First-principles data

PET-OMat-S (machine-learned potential) run on (110) Ag5Cu surface [P4/mmm, #123], 6.0 Å film finished: surface energy γ = 0.9 J m⁻²
PET-OMAD-S (machine-learned potential) run on CaSn2SrZn2 [P3m1, #156] finished: Hill shear modulus = 32.45 GPa, VRH-averaged elastic modulus E = 78.66 GPa, elastic modulus C11 = 103.0 GPa, elastic modulus C12 = 33.65 GPa, elastic modulus C13 = 30.08 GPa, elastic modulus C33 = 47.37 GPa
PET-OMat-S (machine-learned potential) run on ordered Hf0.5Ti0.5Ge2 [C2/m, #12] finished: lowest ω_opt(Γ) (< 0 if imaginary) = 85.27 1/cm
r²SCAN run on CdO6Sn2Zn [R3, #146] (remark: doubtful: it includes the strain energy of another functional's geometry) finished: excess enthalpy over a mechanical mixture of R3c ZnSnO3 and R3c CdSnO3 = 16.15 meV/atom
DFT-LDA run on STa2 [P4/nmm, #129], 2D sheet, 1 layer finished: density of states N(E) averaged over approximately E_F ± 0.2 eV = 0.725 states/eV per atom
HSE12 run on (11-20) Al2As4BIn surface [R3m, #160], 7.9 Å film finished: calculated direct gap E_g,dir = 1.969 eV
HSE run on MnGaGe [P4/nmm], Ni substituting for Ga, 1 in 8 (remark: doubtful) finished: total spin moment m_s of the cell = 26.16 Bohr magnetons
HISS run on (110) Hf5Ru4V surface [P4/mmm, #123], 6.8 Å film finished: magnetic moment = 0.3 μ_B/atom
r²SCAN run on Ca3CdO5Sr [Cm, #8] finished: excess enthalpy over a mechanical mixture of C2/m CdSr4O5 and C2/m CdCa4O5 = 15.08 meV/atom
BLYP run on (110) Ag2F5Pd surface [C2/c, #15], 9.6 Å film (remark: doubtful: it includes the strain energy of another functional's geometry) finished: surface energy γ = 0.2 J m⁻²
HSE run on Pt7NiSi8 [Pm], Fe substituting for Pt (site 7 of 7), 1 in 14 finished: substitution energy E_sub = 1.6 eV
GGA-PBEsol run on MnNi5 [Cmmm, #65] finished: formation enthalpy = -0.1 eV/atom
HSE12s run on (100) Ni2SiSr surface [Pmmn, #59], 4.0 Å film (remark: doubtful: it includes the strain energy of another functional's geometry) finished: surface energy γ = 1.2 J m⁻²
HSE12 run on (11-20) CN2O2Y2 surface [P-3m1, #164], 3.7 Å film (remark: doubtful: it includes the strain energy of another functional's geometry) finished: surface energy γ = 0.9 J m⁻²
GGA-PBEsol run on Al4BaO7 [C2/c, #15] finished: formation enthalpy = -3.1 eV/atom
LMBJ run on MgCdHg6S8 [P-42m], neutral Cd-on-Hg antisite (site 1 of 3), 32-atom cell finished: calculated widest band gap in the vicinity of the Fermi level = 1.444 eV, calculated highest occupied to lowest unoccupied eigenvalue gap = 1.444 eV
MACE-MPA-0 (machine-learned potential) run on (100) MgNi2Si2 surface [I4/mmm, #139], 5.7 Å film finished: surface energy γ = 1.3 J m⁻²
HSE run on LaS2 [Immm, #71] finished: formation enthalpy = -2.0 eV/atom [measured: LaS2 (phase not stated): formation enthalpy -145 kcal/mol (298 K)]
WC run on (0001) BMg3N3 surface [P6_3/m, #176], 11.2 Å film finished: ionisation energy = 4.9 eV
GGA-PBEsol run on (010) Mo4TaW3 surface [Immm, #71], 11.2 Å film finished: surface energy γ = 3.3 J m⁻²
HSE run on Al5Ni [I4/mcm, #140], substitutional Sn on the Al site (SnAl) (10-fold site), 1 in 40 finished: density of states N(E) averaged over approximately E_F ± 0.4 eV = 0.230 states/eV per atom
r²SCAN run on (010) Ba3Bi4In2 surface [C2/m, #12], 9.8 Å film finished: mean nearest-neighbour (NN) spacing = 3.149 Å, separation of the film's two opposite outermost atomic planes = 7.659 Å, closest atom–atom distance = 2.931 Å
r²SCAN run on Li2MnScSe4 [P2/m, #10], neutral missing Mn atom (VMn), 32-atom cell, from the pure elements finished: E_f = 3.3 eV
HSE run on (10-10) Au3Ga6Sr2 surface [P-62m, #189], 13.6 Å film (remark: doubtful: it includes the strain energy of another functional's geometry) finished: surface energy γ = 0.8 J m⁻²